Relaxed structures from a DFT study of these cases:
- MoF6 adsorbed on a full inhibitor layer of aniline (bound by aniline → C6H6N* + ½ H2; 2.6 per nm²) on bare Mo(110)
- the reaction [C6H6N]* + MoF6 → F* + [C6H6N]MoF5* at a full inhibitor layer of aniline (bound by aniline → C6H6N* + ½ H2; 2.6 per nm²) on bare Mo(110)
- the reaction MoF6 → MoF4* + F* + F* at a full inhibitor layer of aniline (bound by aniline → C6H6N* + ½ H2; 2.6 per nm²) on bare Mo(110)
- the reaction MoF6 → MoF5* + F* at a full inhibitor layer of aniline (bound by aniline → C6H6N* + ½ H2; 2.6 per nm²) on bare Mo(110)
- the reaction MoF6 → MoF4* + F* + F* at a full inhibitor layer of aniline (bound by aniline → C6H6N* + ½ H2; 2.6 per nm²), less one molecule per cell, on bare Mo(110)

They can include metastable forms and reference structures, such as a clean host or a free molecule. Learned potentials proposed many of the starting structures, and made any amorphous part.

A slab (C18F6H18Mo89N3), relaxed in r2SCAN+rVV10 with the first 44 atoms held:
134
Lattice="12.9631 0 0 -6.1003 11.8623 0 0 0 25" pbc="T T F"
Mo 6.482 0 6
Mo 9.15 0.539 6
Mo 11.819 1.078 6
Mo 1.525 1.618 6
Mo 4.194 2.157 6
Mo 6.863 2.696 6
Mo 9.532 3.235 6
Mo -0.762 3.774 6
Mo 1.906 4.314 6
Mo 4.575 4.853 6
Mo 7.244 5.392 6
Mo -3.05 5.931 6
Mo -0.381 6.47 6
Mo 2.288 7.01 6
Mo 4.957 7.549 6
Mo 7.625 8.088 6
Mo -2.669 8.627 6
Mo 0 9.166 6
Mo 2.669 9.706 6
Mo 5.338 10.245 6
Mo -4.957 10.784 6
Mo -2.288 11.323 6
Mo 0 0 8.223
Mo 2.669 0.539 8.223
Mo 5.338 1.078 8.223
Mo 8.007 1.618 8.223
Mo 10.676 2.157 8.223
Mo 0.381 2.696 8.223
Mo 3.05 3.235 8.223
Mo 5.719 3.774 8.223
Mo 8.388 4.314 8.223
Mo -1.906 4.853 8.223
Mo 0.763 5.392 8.223
Mo 3.431 5.931 8.223
Mo 6.1 6.47 8.223
Mo 8.769 7.01 8.223
Mo -1.525 7.549 8.223
Mo 1.144 8.088 8.223
Mo 3.813 8.627 8.223
Mo 6.482 9.166 8.223
Mo -3.813 9.706 8.223
Mo -1.144 10.245 8.223
Mo 1.525 10.784 8.223
Mo 4.194 11.323 8.223
Mo 6.479 0.042 10.444
Mo 11.81 1.048 10.444
Mo 1.535 1.574 10.402
Mo 4.186 2.178 10.446
Mo 6.875 2.696 10.421
Mo 9.532 3.224 10.434
Mo 4.58 4.871 10.418
Mo 9.904 5.942 10.443
Mo 4.965 7.56 10.403
Mo 0.001 9.19 10.438
Mo -4.972 10.76 10.44
Mo 9.171 0.535 10.514
Mo -0.778 3.795 10.455
Mo 1.907 4.308 10.464
Mo 7.233 5.409 10.454
Mo -0.363 6.476 10.506
Mo 2.285 7.001 10.455
Mo 7.623 8.098 10.485
Mo -2.656 8.596 10.479
Mo 2.645 9.727 10.474
Mo 5.324 10.235 10.477
Mo -2.273 11.329 10.467
Mo 0.488 2.663 12.494
Mo 2.693 0.595 12.555
Mo 3.014 3.267 12.565
Mo 5.628 3.783 12.607
Mo 8.434 4.286 12.58
Mo -1.838 4.78 12.576
Mo 3.392 5.96 12.599
Mo 6.166 6.458 12.6
Mo -1.539 7.603 12.612
Mo 3.927 8.565 12.613
Mo -3.83 9.673 12.643
Mo -1.074 10.325 12.574
Mo 1.51 10.788 12.614
Mo 6.825 11.807 12.65
Mo 5.372 1.126 12.667
Mo 8.013 1.706 12.73
Mo 10.767 2.11 12.712
Mo 8.792 6.891 12.729
Mo 1.094 8.121 12.685
Mo 0.759 5.485 12.835
Mo 6.546 9.14 12.77
Mo 4.121 11.344 12.759
F -2.8 10.8 14.173
N 7.373 5.776 14.278
N -0.65 4.581 14.377
F -2.723 7.042 14.374
N 2.649 10.613 14.397
C -0.559 3.158 14.546
C 7.068 4.383 14.497
C 2.567 9.194 14.591
C 0.899 1.134 14.671
C 0.778 2.589 14.658
C 8.152 3.429 14.713
C 3.798 7.049 14.709
C 11.408 0.896 14.799
C 6.515 1.574 14.799
C 11.243 2.337 14.847
C 5.438 2.549 14.779
C 5.719 3.963 14.786
C 2.546 6.304 14.811
C 3.817 8.501 14.774
F 6.869 8.934 14.764
C 12.728 0.294 14.858
C 7.879 2.027 14.937
C 1.301 7.072 14.869
C 1.325 8.515 14.867
H 1.857 0.725 15.006
Mo -3.772 8.874 15.024
H 1.546 3.191 15.141
H 9.068 3.845 15.115
H 7.656 6.288 15.126
H 4.682 6.578 15.131
H 10.613 0.302 15.246
H 6.284 0.593 15.206
H 4.481 2.243 15.189
H 5.023 4.647 15.249
H -0.964 5.081 15.21
H 2.401 11.158 15.222
H 4.633 9.006 15.28
H 0.477 9.057 15.272
H 6.763 11.195 15.339
H 10.44 2.762 15.436
H 2.58 5.388 15.394
H 0.458 6.628 15.384
H 8.565 1.46 15.556
F -1.99 8.966 15.698
F 8.477 7.461 16.102
F -4.396 10.269 16.111

A slab (C18F6H18Mo89N3), relaxed in r2SCAN+rVV10 with the first 44 atoms held:
134
Lattice="12.9631 0 0 -6.1003 11.8623 0 0 0 25" pbc="T T F"
Mo 6.482 0 6
Mo 9.15 0.539 6
Mo 11.819 1.078 6
Mo 1.525 1.618 6
Mo 4.194 2.157 6
Mo 6.863 2.696 6
Mo 9.532 3.235 6
Mo -0.762 3.774 6
Mo 1.906 4.314 6
Mo 4.575 4.853 6
Mo 7.244 5.392 6
Mo -3.05 5.931 6
Mo -0.381 6.47 6
Mo 2.288 7.01 6
Mo 4.957 7.549 6
Mo 7.625 8.088 6
Mo -2.669 8.627 6
Mo 0 9.166 6
Mo 2.669 9.706 6
Mo 5.338 10.245 6
Mo -4.957 10.784 6
Mo -2.288 11.323 6
Mo 0 0 8.223
Mo 2.669 0.539 8.223
Mo 5.338 1.078 8.223
Mo 8.007 1.618 8.223
Mo 10.676 2.157 8.223
Mo 0.381 2.696 8.223
Mo 3.05 3.235 8.223
Mo 5.719 3.774 8.223
Mo 8.388 4.314 8.223
Mo -1.906 4.853 8.223
Mo 0.763 5.392 8.223
Mo 3.431 5.931 8.223
Mo 6.1 6.47 8.223
Mo 8.769 7.01 8.223
Mo -1.525 7.549 8.223
Mo 1.144 8.088 8.223
Mo 3.813 8.627 8.223
Mo 6.482 9.166 8.223
Mo -3.813 9.706 8.223
Mo -1.144 10.245 8.223
Mo 1.525 10.784 8.223
Mo 4.194 11.323 8.223
Mo 11.795 1.055 10.439
Mo 1.532 1.57 10.393
Mo 4.187 2.167 10.444
Mo 6.881 2.704 10.442
Mo 9.528 3.231 10.444
Mo -0.792 3.787 10.438
Mo 4.593 4.866 10.428
Mo 2.303 6.997 10.436
Mo 4.98 7.56 10.403
Mo -2.653 8.63 10.435
Mo -0.01 9.159 10.45
Mo -4.992 10.766 10.438
Mo 6.468 0.022 10.451
Mo 9.155 0.547 10.505
Mo 1.925 4.307 10.467
Mo 7.243 5.403 10.486
Mo -3.059 5.957 10.47
Mo -0.334 6.445 10.478
Mo 7.642 8.1 10.497
Mo 2.637 9.728 10.458
Mo 5.317 10.249 10.457
Mo -2.289 11.309 10.463
Mo 2.663 0.598 12.523
Mo 0.477 2.658 12.483
Mo 5.324 1.071 12.639
Mo 3.002 3.287 12.57
Mo 5.596 3.726 12.608
Mo -1.873 4.802 12.613
Mo 3.45 5.949 12.626
Mo 6.176 6.444 12.638
Mo 3.938 8.599 12.576
Mo 1.551 10.758 12.588
Mo 6.795 11.832 12.628
Mo 7.991 1.695 12.719
Mo 10.749 2.13 12.709
Mo 8.409 4.358 12.675
Mo 0.725 5.433 12.736
Mo 8.893 7.062 12.701
Mo -1.481 7.53 12.67
Mo 1.219 8.079 12.666
Mo -3.854 9.762 12.657
Mo -1.131 10.239 12.666
Mo 6.504 9.15 12.776
Mo 4.095 11.357 12.757
N 7.303 5.568 14.305
N -0.644 4.566 14.354
N 2.63 10.576 14.398
C -0.535 3.146 14.532
C 0.952 1.138 14.582
C 0.818 2.598 14.621
C 6.998 4.216 14.592
C 2.637 9.151 14.575
Mo -2.541 8.81 14.684
F 6.695 9.016 14.693
C 12.801 0.282 14.839
C 11.476 0.864 14.811
C 6.473 1.41 14.782
C 11.281 2.304 14.846
C 5.388 2.37 14.779
C 8.092 3.279 14.765
C 5.649 3.786 14.803
C 1.588 6.933 14.819
C 4.057 7.121 14.793
F -1.253 7.269 14.823
C 1.458 8.369 14.848
C 3.941 8.561 14.75
F -3.908 10.273 14.763
F -1.123 10.278 14.808
H 1.938 0.74 14.862
C 7.836 1.873 14.932
C 2.899 6.295 14.868
F 9.061 7.364 14.928
H 7.838 6.054 15.024
H 6.247 0.413 15.149
H 1.579 3.191 15.128
H 9.018 3.691 15.148
H 4.429 2.041 15.167
H 4.938 4.471 15.241
H -0.896 5.101 15.185
H 5.004 6.734 15.159
H 4.72 9.162 15.197
H 2.355 11.09 15.234
H 10.69 0.256 15.257
H 0.766 6.385 15.26
H 0.573 8.835 15.263
H 6.862 11.165 15.276
H 2.97 5.342 15.381
H 8.539 1.286 15.512
H 10.484 2.71 15.456
F -2.45 8.892 16.614

A slab (C18F6H18Mo89N3), relaxed in r2SCAN+rVV10 with the first 44 atoms held:
134
Lattice="12.9631 0 0 -6.1003 11.8623 0 0 0 25" pbc="T T F"
Mo 6.482 0 6
Mo 9.15 0.539 6
Mo 11.819 1.078 6
Mo 1.525 1.618 6
Mo 4.194 2.157 6
Mo 6.863 2.696 6
Mo 9.532 3.235 6
Mo -0.762 3.774 6
Mo 1.906 4.314 6
Mo 4.575 4.853 6
Mo 7.244 5.392 6
Mo -3.05 5.931 6
Mo -0.381 6.47 6
Mo 2.288 7.01 6
Mo 4.957 7.549 6
Mo 7.625 8.088 6
Mo -2.669 8.627 6
Mo 0 9.166 6
Mo 2.669 9.706 6
Mo 5.338 10.245 6
Mo -4.957 10.784 6
Mo -2.288 11.323 6
Mo 0 0 8.223
Mo 2.669 0.539 8.223
Mo 5.338 1.078 8.223
Mo 8.007 1.618 8.223
Mo 10.676 2.157 8.223
Mo 0.381 2.696 8.223
Mo 3.05 3.235 8.223
Mo 5.719 3.774 8.223
Mo 8.388 4.314 8.223
Mo -1.906 4.853 8.223
Mo 0.763 5.392 8.223
Mo 3.431 5.931 8.223
Mo 6.1 6.47 8.223
Mo 8.769 7.01 8.223
Mo -1.525 7.549 8.223
Mo 1.144 8.088 8.223
Mo 3.813 8.627 8.223
Mo 6.482 9.166 8.223
Mo -3.813 9.706 8.223
Mo -1.144 10.245 8.223
Mo 1.525 10.784 8.223
Mo 4.194 11.323 8.223
Mo 11.807 1.058 10.448
Mo 1.541 1.575 10.401
Mo 6.868 2.7 10.427
Mo 9.528 3.224 10.435
Mo -0.779 3.794 10.448
Mo 4.588 4.869 10.43
Mo 7.229 5.406 10.449
Mo 2.287 7.002 10.444
Mo 4.951 7.547 10.38
Mo -0.005 9.181 10.431
Mo -4.974 10.777 10.43
Mo 6.459 0.019 10.477
Mo 9.163 0.539 10.5
Mo 4.191 2.171 10.457
Mo 1.92 4.312 10.468
Mo 9.902 5.947 10.456
Mo -0.353 6.471 10.489
Mo 7.625 8.097 10.486
Mo -2.642 8.613 10.487
Mo 2.638 9.731 10.47
Mo 5.331 10.238 10.482
Mo -2.286 11.315 10.48
Mo 0.493 2.668 12.496
Mo 12.929 0.013 12.637
Mo 2.674 0.588 12.557
Mo 3.006 3.302 12.575
Mo 5.64 3.783 12.62
Mo 8.43 4.296 12.575
Mo -1.82 4.779 12.565
Mo 3.418 5.97 12.615
Mo 6.186 6.502 12.627
Mo -1.512 7.626 12.625
Mo 3.925 8.578 12.577
Mo 6.505 9.114 12.636
Mo 1.547 10.767 12.594
Mo 5.32 1.115 12.654
Mo 8.003 1.702 12.722
Mo 10.74 2.114 12.709
Mo 8.796 6.872 12.7
Mo 1.132 8.103 12.69
Mo -3.795 9.697 12.692
Mo -1.178 10.242 12.743
Mo 0.744 5.489 12.794
Mo 4.135 11.365 12.751
N 7.396 5.807 14.313
F -2.62 6.961 14.326
F 7.704 9.658 14.296
N -0.617 4.628 14.361
N 2.713 10.634 14.383
C 7.077 4.406 14.509
C 0.929 1.181 14.635
C 0.822 2.643 14.648
C -0.517 3.211 14.551
C 2.674 9.214 14.583
C 8.154 3.441 14.715
C 3.935 7.086 14.737
C 11.435 0.963 14.848
C 6.513 1.58 14.788
C 5.442 2.565 14.78
C 5.73 3.977 14.799
C 3.943 8.544 14.75
F -1.203 10.503 14.767
C 12.747 0.362 14.863
H 1.893 0.751 14.945
C 7.875 2.038 14.928
C 11.277 2.4 14.851
C 2.707 6.342 14.862
C 1.449 7.08 14.895
C 1.446 8.516 14.87
Mo -2.867 9.072 15.014
H 1.598 3.232 15.135
H 9.072 3.848 15.122
H 4.84 6.627 15.124
H 6.275 0.598 15.191
H 4.484 2.26 15.189
H -0.943 5.149 15.176
H 7.711 6.3 15.155
H 2.444 11.17 15.207
H 10.642 0.376 15.305
H 5.026 4.659 15.254
H 0.587 9.05 15.258
H 4.745 9.071 15.258
H 6.788 11.251 15.315
H 10.476 2.842 15.429
H 2.744 5.4 15.401
H 0.601 6.624 15.39
H 8.565 1.464 15.535
F 8.776 8.002 15.884
F -1.344 8.316 15.883
F -3.39 10.578 16.008

A slab (C18F6H18Mo89N3), relaxed in r2SCAN+rVV10 with the first 44 atoms held:
134
Lattice="12.9631 0 0 -6.1003 11.8623 0 0 0 25" pbc="T T F"
Mo 6.482 0 6
Mo 9.15 0.539 6
Mo 11.819 1.078 6
Mo 1.525 1.618 6
Mo 4.194 2.157 6
Mo 6.863 2.696 6
Mo 9.532 3.235 6
Mo -0.762 3.774 6
Mo 1.906 4.314 6
Mo 4.575 4.853 6
Mo 7.244 5.392 6
Mo -3.05 5.931 6
Mo -0.381 6.47 6
Mo 2.288 7.01 6
Mo 4.957 7.549 6
Mo 7.625 8.088 6
Mo -2.669 8.627 6
Mo 0 9.166 6
Mo 2.669 9.706 6
Mo 5.338 10.245 6
Mo -4.957 10.784 6
Mo -2.288 11.323 6
Mo 0 0 8.223
Mo 2.669 0.539 8.223
Mo 5.338 1.078 8.223
Mo 8.007 1.618 8.223
Mo 10.676 2.157 8.223
Mo 0.381 2.696 8.223
Mo 3.05 3.235 8.223
Mo 5.719 3.774 8.223
Mo 8.388 4.314 8.223
Mo -1.906 4.853 8.223
Mo 0.763 5.392 8.223
Mo 3.431 5.931 8.223
Mo 6.1 6.47 8.223
Mo 8.769 7.01 8.223
Mo -1.525 7.549 8.223
Mo 1.144 8.088 8.223
Mo 3.813 8.627 8.223
Mo 6.482 9.166 8.223
Mo -3.813 9.706 8.223
Mo -1.144 10.245 8.223
Mo 1.525 10.784 8.223
Mo 4.194 11.323 8.223
Mo 6.468 0.023 10.45
Mo 11.794 1.056 10.438
Mo 1.532 1.57 10.394
Mo 4.188 2.167 10.444
Mo 6.879 2.704 10.444
Mo 9.528 3.231 10.443
Mo -0.792 3.786 10.438
Mo 4.594 4.867 10.429
Mo 2.303 6.996 10.436
Mo 4.98 7.56 10.405
Mo -2.654 8.629 10.436
Mo -0.008 9.159 10.448
Mo -4.992 10.766 10.437
Mo 9.155 0.547 10.505
Mo 1.924 4.307 10.465
Mo 7.243 5.402 10.485
Mo -3.058 5.957 10.47
Mo -0.335 6.445 10.479
Mo 7.641 8.101 10.497
Mo 2.637 9.728 10.458
Mo 5.317 10.249 10.457
Mo -2.289 11.309 10.462
Mo 2.664 0.599 12.523
Mo 0.477 2.659 12.484
Mo 5.323 1.066 12.642
Mo 3.004 3.288 12.57
Mo 5.594 3.724 12.609
Mo -1.877 4.802 12.611
Mo 3.447 5.946 12.627
Mo 6.176 6.444 12.638
Mo 3.938 8.597 12.574
Mo 1.552 10.758 12.589
Mo 6.793 11.834 12.627
Mo 7.991 1.694 12.718
Mo 10.748 2.13 12.708
Mo 8.411 4.358 12.676
Mo 0.723 5.435 12.736
Mo 8.891 7.066 12.701
Mo -1.478 7.533 12.67
Mo 1.218 8.076 12.667
Mo -3.856 9.763 12.656
Mo -1.125 10.239 12.663
Mo 6.504 9.151 12.776
Mo 4.098 11.356 12.756
N 7.303 5.567 14.305
N -0.649 4.568 14.353
N 2.635 10.573 14.397
C -0.537 3.149 14.533
C 0.955 1.146 14.574
C 0.817 2.606 14.621
C 6.998 4.215 14.592
C 2.642 9.149 14.574
C 3.945 8.557 14.749
Mo -2.538 8.816 14.679
F 6.705 9.029 14.694
C 12.808 0.285 14.838
C 11.483 0.864 14.817
C 6.478 1.409 14.782
C 11.283 2.303 14.846
C 5.391 2.367 14.778
C 8.094 3.28 14.765
C 5.65 3.784 14.803
C 1.589 6.931 14.818
C 4.059 7.117 14.795
F -1.262 7.265 14.824
C 1.461 8.368 14.848
F -3.885 10.302 14.754
F -1.118 10.282 14.806
H 1.942 0.751 14.855
C 7.84 1.874 14.932
C 2.9 6.293 14.869
F 9.056 7.373 14.918
H 7.84 6.053 15.023
H 1.578 3.198 15.13
H 9.02 3.695 15.146
H 6.254 0.412 15.152
H 4.434 2.037 15.17
H 4.939 4.467 15.245
H -0.902 5.104 15.183
H 5.005 6.729 15.16
H 4.725 9.157 15.196
H 2.362 11.088 15.233
H 10.698 0.254 15.263
H 0.766 6.385 15.259
H 0.577 8.835 15.263
H 6.874 11.171 15.279
H 2.97 5.339 15.38
H 8.544 1.289 15.513
H 10.482 2.708 15.453
F -2.456 8.891 16.609

A slab (C18F6H18Mo89N3, net moment 1.1 μB), relaxed in r2SCAN+rVV10 with the first 44 atoms held:
134
Lattice="12.9631 0 0 -6.1003 11.8623 0 0 0 25" pbc="T T F"
Mo 6.482 0 6
Mo 9.15 0.539 6
Mo 11.819 1.078 6
Mo 1.525 1.618 6
Mo 4.194 2.157 6
Mo 6.863 2.696 6
Mo 9.532 3.235 6
Mo -0.762 3.774 6
Mo 1.906 4.314 6
Mo 4.575 4.853 6
Mo 7.244 5.392 6
Mo -3.05 5.931 6
Mo -0.381 6.47 6
Mo 2.288 7.01 6
Mo 4.957 7.549 6
Mo 7.625 8.088 6
Mo -2.669 8.627 6
Mo 0 9.166 6
Mo 2.669 9.706 6
Mo 5.338 10.245 6
Mo -4.957 10.784 6
Mo -2.288 11.323 6
Mo 0 0 8.223
Mo 2.669 0.539 8.223
Mo 5.338 1.078 8.223
Mo 8.007 1.618 8.223
Mo 10.676 2.157 8.223
Mo 0.381 2.696 8.223
Mo 3.05 3.235 8.223
Mo 5.719 3.774 8.223
Mo 8.388 4.314 8.223
Mo -1.906 4.853 8.223
Mo 0.763 5.392 8.223
Mo 3.431 5.931 8.223
Mo 6.1 6.47 8.223
Mo 8.769 7.01 8.223
Mo -1.525 7.549 8.223
Mo 1.144 8.088 8.223
Mo 3.813 8.627 8.223
Mo 6.482 9.166 8.223
Mo -3.813 9.706 8.223
Mo -1.144 10.245 8.223
Mo 1.525 10.784 8.223
Mo 4.194 11.323 8.223
Mo 6.468 0.023 10.449
Mo 11.795 1.054 10.438
Mo 1.531 1.57 10.393
Mo 4.186 2.168 10.442
Mo 6.88 2.704 10.443
Mo 9.528 3.231 10.442
Mo -0.792 3.786 10.438
Mo 4.593 4.867 10.429
Mo 2.303 6.996 10.436
Mo 4.979 7.56 10.404
Mo -2.654 8.629 10.437
Mo -0.009 9.158 10.446
Mo -4.99 10.762 10.443
Mo 9.156 0.548 10.506
Mo 1.923 4.308 10.467
Mo 7.245 5.404 10.486
Mo -3.058 5.956 10.469
Mo -0.338 6.447 10.484
Mo 7.642 8.1 10.494
Mo 2.636 9.728 10.457
Mo 5.317 10.249 10.457
Mo -2.289 11.311 10.459
Mo 2.665 0.594 12.521
Mo 0.476 2.658 12.485
Mo 5.324 1.069 12.638
Mo 3.003 3.287 12.567
Mo 5.594 3.724 12.606
Mo -1.88 4.804 12.611
Mo 3.446 5.947 12.629
Mo 6.176 6.444 12.637
Mo 3.937 8.601 12.574
Mo 1.549 10.758 12.589
Mo 6.788 11.834 12.629
Mo 7.992 1.694 12.717
Mo 10.748 2.133 12.708
Mo 8.404 4.356 12.677
Mo 0.723 5.43 12.736
Mo 8.894 7.067 12.706
Mo -1.479 7.534 12.678
Mo 1.216 8.076 12.665
Mo -3.855 9.768 12.657
Mo -1.121 10.245 12.66
Mo 6.506 9.147 12.777
Mo 4.097 11.354 12.755
N 7.296 5.561 14.305
N -0.652 4.567 14.351
N 2.631 10.573 14.396
C -0.543 3.148 14.533
C 0.947 1.144 14.585
C 0.81 2.603 14.624
C 6.993 4.211 14.595
C 2.638 9.148 14.574
Mo -2.538 8.814 14.727
F 6.702 9.026 14.695
F -3.892 10.321 14.738
C 12.799 0.285 14.841
C 11.474 0.864 14.814
C 6.476 1.404 14.778
C 11.275 2.303 14.846
C 5.388 2.361 14.774
C 8.089 3.277 14.768
C 5.645 3.778 14.801
C 1.59 6.93 14.816
C 4.06 7.119 14.799
F -1.253 7.243 14.811
C 1.458 8.365 14.846
C 3.942 8.558 14.751
F -1.109 10.306 14.793
H 1.933 0.748 14.864
C 7.838 1.871 14.932
C 2.902 6.294 14.87
F 9.054 7.339 14.908
H 7.842 6.048 15.016
H 6.252 0.406 15.146
H 1.57 3.198 15.131
H 9.015 3.694 15.148
H 4.431 2.029 15.164
H 4.932 4.46 15.241
H -0.904 5.106 15.18
H 5.006 6.733 15.165
H 4.722 9.161 15.195
H 2.355 11.087 15.231
H 10.688 0.254 15.257
H 0.767 6.38 15.253
H 0.571 8.832 15.256
H 6.862 11.168 15.277
H 2.972 5.339 15.381
H 8.542 1.285 15.511
H 10.475 2.709 15.454
F -2.448 8.893 16.646

A slab (C18F6H18Mo89N3), relaxed in r2SCAN+rVV10 with the first 44 atoms held:
134
Lattice="12.9631 0 0 -6.1003 11.8623 0 0 0 25" pbc="T T F"
Mo 6.482 0 6
Mo 9.15 0.539 6
Mo 11.819 1.078 6
Mo 1.525 1.618 6
Mo 4.194 2.157 6
Mo 6.863 2.696 6
Mo 9.532 3.235 6
Mo -0.762 3.774 6
Mo 1.906 4.314 6
Mo 4.575 4.853 6
Mo 7.244 5.392 6
Mo -3.05 5.931 6
Mo -0.381 6.47 6
Mo 2.288 7.01 6
Mo 4.957 7.549 6
Mo 7.625 8.088 6
Mo -2.669 8.627 6
Mo 0 9.166 6
Mo 2.669 9.706 6
Mo 5.338 10.245 6
Mo -4.957 10.784 6
Mo -2.288 11.323 6
Mo 0 0 8.223
Mo 2.669 0.539 8.223
Mo 5.338 1.078 8.223
Mo 8.007 1.618 8.223
Mo 10.676 2.157 8.223
Mo 0.381 2.696 8.223
Mo 3.05 3.235 8.223
Mo 5.719 3.774 8.223
Mo 8.388 4.314 8.223
Mo -1.906 4.853 8.223
Mo 0.763 5.392 8.223
Mo 3.431 5.931 8.223
Mo 6.1 6.47 8.223
Mo 8.769 7.01 8.223
Mo -1.525 7.549 8.223
Mo 1.144 8.088 8.223
Mo 3.813 8.627 8.223
Mo 6.482 9.166 8.223
Mo -3.813 9.706 8.223
Mo -1.144 10.245 8.223
Mo 1.525 10.784 8.223
Mo 4.194 11.323 8.223
Mo 6.478 0.038 10.445
Mo 11.809 1.047 10.444
Mo 1.534 1.566 10.41
Mo 4.187 2.175 10.443
Mo 6.874 2.699 10.42
Mo 9.539 3.226 10.445
Mo -0.777 3.788 10.446
Mo 4.577 4.866 10.421
Mo 7.228 5.403 10.447
Mo 2.288 7.004 10.449
Mo 4.964 7.56 10.4
Mo 0.006 9.192 10.428
Mo -4.973 10.753 10.441
Mo 9.169 0.535 10.512
Mo 1.903 4.311 10.459
Mo 9.9 5.934 10.456
Mo -0.377 6.471 10.528
Mo 7.62 8.101 10.48
Mo -2.654 8.593 10.482
Mo 2.647 9.728 10.471
Mo 5.323 10.238 10.478
Mo -2.275 11.323 10.465
Mo 2.674 0.599 12.537
Mo 0.467 2.677 12.468
Mo 3 3.269 12.573
Mo 5.608 3.761 12.611
Mo 8.376 4.266 12.579
Mo 3.391 5.948 12.596
Mo 6.164 6.454 12.594
Mo -1.506 7.611 12.622
Mo 3.936 8.567 12.611
Mo -1.088 10.321 12.564
Mo 1.514 10.779 12.612
Mo 5.365 1.118 12.671
Mo 8.019 1.689 12.725
Mo 10.764 2.128 12.71
Mo -1.84 4.767 12.672
Mo 8.731 6.935 12.703
Mo 1.117 8.125 12.671
Mo -3.809 9.647 12.654
Mo 6.817 11.791 12.657
Mo 0.794 5.472 12.819
Mo 6.553 9.134 12.774
Mo 4.127 11.329 12.756
F -2.521 6.365 14.067
N 7.384 5.727 14.255
F -2.712 10.645 14.258
N -0.524 4.519 14.381
N 2.662 10.606 14.392
C 7.077 4.344 14.501
C 0.975 1.05 14.64
C 0.883 2.513 14.633
C -0.437 3.103 14.571
C 2.583 9.185 14.581
C 8.164 3.396 14.728
C 3.813 7.039 14.698
C 11.477 0.865 14.801
C 6.523 1.542 14.791
C 11.333 2.31 14.838
C 5.444 2.515 14.784
C 5.723 3.93 14.785
C 2.557 6.296 14.807
C 3.836 8.493 14.769
F 6.913 8.828 14.779
C 12.782 0.246 14.868
C 7.891 1.992 14.933
C 1.316 7.067 14.866
C 1.341 8.506 14.861
H 1.926 0.62 14.971
Mo -3.747 8.833 14.988
H 1.689 3.099 15.078
H 9.079 3.809 15.138
H 7.755 6.227 15.078
H 4.695 6.565 15.119
H 10.668 0.282 15.239
H 6.295 0.558 15.192
H 4.491 2.207 15.203
H -0.876 5.025 15.198
H 2.424 11.147 15.222
H 5.037 4.615 15.264
F -1.895 8.492 15.334
H 4.643 8.993 15.294
H 0.493 9.051 15.257
H 6.798 11.141 15.34
H 2.59 5.383 15.393
H 0.467 6.625 15.373
H 10.551 2.748 15.451
H 8.572 1.423 15.556
F 8.723 7.267 15.991
F -4.415 10.196 16.102
